crystal, case, functional, remark, segregation energy from a substitutional site in bulk W (negative if bound) [eV]
Si at the bcc W Σ13 (431)[-111] symmetric tilt boundary, "most stable interstitial site, one solute atom per 1.02 nm²", r2SCAN, this method missed its lab check, -0.57